We ran r2SCAN+rVV10 on a N atom occupying a S lattice site in orthorhombic MoSTe (space group No. 62) (1-in-8 replacement) (remark: doubtful: the moment doesn't fit the electron count, so bands are partly filled on this k-mesh) and found that its net spin magnetization integrated over the cell is 0.535 μ_B and its maximum spin magnetic moment on a single atom is 0.080 μ_B.
When a Se atom occupying a Mo lattice site (site 2 of 2) in alpha-nickel molybdate (1-in-4 replacement) is calculated with LDA+U, the net spin magnetization integrated over the cell is 8 μ_B and the maximum spin magnetic moment on a single atom is 1.701 μ_B.
We ran r2SCAN meta-GGA on a S atom occupying a Br lattice site in monoclinic Ba₂HgO₂Br₂ (space group No. 12) (1-in-8 replacement) and found that its net spin magnetization integrated over the cell is 1 μ_B and its maximum spin magnetic moment on a single atom is 0.724 μ_B.
When neutral Ga on the As site (site 7 of 8) in trigonal ordered Ga₀.₂₅Al₀.₇₅As (space group No. 156) (supercell of 64 atoms) is calculated with HSE06 hybrid DFT (remark: doubtful), the net spin magnetization integrated over the cell is 0.500 μ_B and the maximum spin magnetic moment on a single atom is 0.107 μ_B.
When an As atom occupying a Se lattice site (next to 4 Cd) in tetragonal BeCd₄Se₅ (space group No. 82) (1-in-15 replacement) is calculated with AM05 (remark: doubtful: the moment doesn't fit the electron count, so bands are partly filled on this k-mesh), the net spin magnetization integrated over the cell is 0.773 μ_B and the maximum spin magnetic moment on a single atom is 0.157 μ_B.
When Pb substituting for Ag in RbKAg2Te2 (space group P-3m1) (1 in 8) is calculated with r2SCAN meta-GGA, the net spin magnetization integrated over the cell is 1 μ_B and the maximum spin magnetic moment on a single atom is 0.347 μ_B.
We ran r2SCAN+D3(BJ) on a Ga atom occupying a Te lattice site in orthorhombic SnTeS₄ (space group No. 31) (1-in-4 replacement) (remark: doubtful: the moment doesn't fit the electron count, so bands are partly filled on this k-mesh) and found that its net spin magnetization integrated over the cell is 0.537 μ_B and its maximum spin magnetic moment on a single atom is 0.061 μ_B.
We ran r2SCAN meta-GGA on a Si atom occupying a N lattice site (next to 1 Al, 2 Ga and 1 In) in monoclinic InGaAlN₃ (space group No. 9) (Si doping level: 4.17%) and found that its net spin magnetization integrated over the cell is 1 μ_B and its maximum spin magnetic moment on a single atom is 0.249 μ_B.
When Te substituting for Cl in Rb2GeCl4Br2 (space group I4/mmm) (1 in 16) is calculated with r2SCAN meta-GGA, the net spin magnetization integrated over the cell is 1 μ_B and the maximum spin magnetic moment on a single atom is 0.459 μ_B.
When a B atom occupying a N lattice site (site 4 of 8) in trigonal Ti₂Mo₅CrN₈ (space group No. 156) (B doping level: 3.12%) is calculated with HSE06 hybrid DFT, the net spin magnetization integrated over the cell is 11.65 μ_B and the maximum spin magnetic moment on a single atom is 2.521 μ_B.
We ran MS-PBEl on a neutral Se vacancy in a sheet of PdSeO3 (40-atom cell) and found that its net spin magnetization integrated over the cell is 2 μ_B and its maximum spin magnetic moment on a single atom is 0.472 μ_B.
When a N atom occupying an O lattice site (site 3 of 3) in α-BaZrP₂O₈ (1-in-24 replacement) is calculated with DFT (PBEsol), the net spin magnetization integrated over the cell is 1 μ_B and the maximum spin magnetic moment on a single atom is 0.487 μ_B.